At the r2SCAN meta-GGA level, tetragonal BaCaMgAu2 [#119] shows a ρλ along the c-axis of 20.10 10⁻¹⁶ Ω m².
At the r2SCAN meta-GGA level, tetragonal Hf4AgGa [#97] shows a ρλ along the c-axis of 13.38 10⁻¹⁶ Ω m².
According to DFT (PBEsol), trigonal Cu2In3 [#164] (keeping the Pd2In3 lattice) has a ρλ along the c-axis of 9.415 10⁻¹⁶ Ω m².
At the DFT (PBEsol) level, tetragonal HfVAl [#129] (keeping the HfVGa lattice) shows a ρλ along the c-axis of 16.68 10⁻¹⁶ Ω m².
According to r2SCAN meta-GGA, hexagonal TiAuZn [#194] has a ρλ along the c-axis of 8.238 10⁻¹⁶ Ω m².
At the DFT (PBEsol) level, hexagonal Pd5Ga [#189] shows a ρλ along the c-axis of 14.58 10⁻¹⁶ Ω m², a Voigt-Reuss-Hill Poisson ratio ν_VRH of 0.393, a polycrystalline P-wave velocity of 4.691 km s⁻¹, a transverse sound velocity v_t of the polycrystalline aggregate of 1.966 km s⁻¹ and a Debye characteristic temperature from elastic data of 271.9 K.
According to r2SCAN meta-GGA, hcp Rh (4 GPa) has a ρλ along the c-axis of 2.668 10⁻¹⁶ Ω m².
At the DFT (PBEsol) level, tetragonal BaAuInGe2 [#119] shows a ρλ along the c-axis of 39.78 10⁻¹⁶ Ω m².
At the r2SCAN meta-GGA level, hcp In [P63/mmc] shows a ρλ along the c-axis of 6.171 10⁻¹⁶ Ω m² and an energy difference ΔE with respect to the I4/mmm phase of 19.62 meV atom⁻¹.
At the r2SCAN meta-GGA level, AgAuSn [R-3m] shows a ρλ along the c-axis of 23.00 10⁻¹⁶ Ω m².
According to DFT (PBEsol), tetragonal PdCuIn4 [#123] has a ρλ along the c-axis of 11.63 10⁻¹⁶ Ω m², a Voigt-Reuss-Hill Poisson ratio ν_VRH of 0.333, a polycrystalline P-wave velocity of 3.822 km s⁻¹, a transverse sound velocity v_t of the polycrystalline aggregate of 1.914 km s⁻¹ and a Debye characteristic temperature from elastic data of 232.0 K.
According to DFT (PBEsol), CaPtZnAl2 [I4mm] has a ρλ along the c-axis of 13.63 10⁻¹⁶ Ω m².